Calculations on a surface Al atom (bonded to 3 O, and to Cl of the adsorbate; 0.2 Å below the adsorbate-free surface's top heavy atom) beside reacted TiCl4 (split into Cl3Ti (on Al and O) and Cl (on Al)) on clean amorphous Al₂O₃ (adsorption density 0.90 nm⁻²) with r2SCAN ΔSCF on r2SCAN+rVV10 geometries (remark: its lab check passed, but had no case like this; one small patch, and a learned potential made the glass; its calibration, in a metal, may not carry over; other products may be lower) yield a BE(Al 2p3/2) relative to E_vac of the surface prior to adsorption (single-line experimental calibration) of 80.44 eV.